B3LYP gives B4C (Cm) (remark: of the electrons alone, at long wavelengths) an index of refraction of 2.51 and a birefringence of 0.0383. Experiment gives B4C (trigonal, R-3m) a refractive index of 3.231 (at 589 nm).
r2SCAN+rVV10 gives B2 TlBr (remark: of the electrons alone, at long wavelengths) an index of refraction of 2.39 and a birefringence of 0.000. As measured, it has a refractive index of 2.35 (at 5000 nm).
BEEF-vdW gives B1 CaSe a volume per atom of 27.0 Å3/atom.
PBE gives D022 VAl3 (I4/mmm) a spin moment per V atom of 0.00 μB.